Simulation summary

Within DFT-PBEsol, Mn3FeAl4 intermetallic [P4/mmm, No. 123] (remark: doubtful) is found to have a shear modulus (Hill average) of 86.77 GPa, a Young's modulus (Hill average) of 220.7 GPa, an elastic constant C33 of 176.8 GPa, a Poisson's ratio (Hill average) of 0.272, a longitudinal speed of sound in a polycrystal of 7.043 km/s and a transverse speed of sound in a polycrystal of 3.942 km/s.
Cu5In intermetallic [R32, No. 155] was studied in DFT-HSE06, where its calculated band gap equals 0.00 eV.